a 4-atom Co nanocluster on the CH3-capped Si(111) surface, one CH3 per top Si atom (most stable cluster geometry obtained, surface reaction not included) was studied in DFT-PBEsol (remark: the same calculation in r2SCAN+rVV10 missed its lab check; may include a change of the surface itself; an atom lies within the surface; the lowest form lies wholly beneath the top layer; a cluster reacted with the surface in this method; its magnetic state differs between methods; the flat form isn't level), where its per-atom dissociation energy of the supported cluster into isolated adatoms equals 0.69 eV, its ΔE for detaching one adatom to infinite separation on the surface equals 1.33 eV, its energy per atom relative to the bulk metal equals 0.49 eV, its E_b = (E_slab + n E_atom − E_cluster/slab)/n equals 5.33 eV and its fragmentation energy into adsorbed clusters of 2 and 2 atoms equals 1.84 eV. a 4-atom Al cluster on β-Si3N4(10-10) with 4.5 NH2 and 4.5 NH per nm² (lowest form found, unreacted with the surface) was studied in rev-vdW-DF2 (remark: the same calculation in r2SCAN+rVV10 missed its lab check; may include a change of the surface itself), where its per-atom dissociation energy of the supported cluster into isolated adatoms equals 1.03 eV, its energy per atom relative to the bulk metal equals 1.11 eV, its E_b = (E_slab + n E_atom − E_cluster/slab)/n equals 2.24 eV and its fragmentation energy into adsorbed clusters of 2 and 2 atoms equals 2.42 eV.